Crystal, Space group, System, Theory, Remark, Result
monoclinic HfO2, P21/c, "In on Hf's site next to a vacancy of O, charge 0, spin 1/2, on the O site with 3 Hf at a mean 2.08 Å, about C1 symmetry, nucleus: In with 5 O at 2.12 to 2.32 Å, part of the defect and with the most spin", PBEsol on HSE06 geometries, this charge is never the stable one, indium-115 quadrupole coupling constant eQV_zz/h -140 MHz; integrated spin magnetization in the atom's Voronoi volume 0.302 electrons
ZnGaInO4, "P2/m, no. 10", "N(i) defect, Ga and Zn ordered in rows, charge +1, spin 1, about Cs symmetry, nucleus: In with 5 O at 2.09 to 2.26 Å and 1 N at 2.26 Å, 2.26 Å from the atom with the most spin, mean of 2 alike", hybrid DFT (HSE06), this charge is never the stable one, indium-115 quadrupole coupling constant eQV_zz/h 180 MHz; asymmetry parameter η 0.50; integrated spin magnetization in the atom's Voronoi volume 0.029 electrons; PAW-sphere s spin population of the atom 0.004 electrons; Np↑ − Np↓ in the atom's PAW sphere 0.013 electrons; d-orbital spin population in the atom's PAW sphere 0.017 electrons
c-In2O3, -, "O(i) defect, charge -1, spin 1/2, about C1 symmetry, nucleus: In with 7 O at 2.15 to 2.42 Å, 2.15 Å from the atom with the most spin", DD-PBE0 on HSE06 geometries, this charge is never the stable one, indium-115 quadrupole coupling constant eQV_zz/h 152 MHz; integrated spin magnetization in the atom's Voronoi volume -0.007 electrons
wurtzite ZnO, P63mc, "In on Zn's site next to a vacancy of Zn, charge +1, spin 1, about Cs symmetry, nucleus: In with 4 O at 1.99 to 2.14 Å, part of the defect, 4.57 Å from the atom with the most spin", PBEsol on HSE06 geometries, "the sign means little, as η is near 1", indium-115 quadrupole coupling constant eQV_zz/h 213 MHz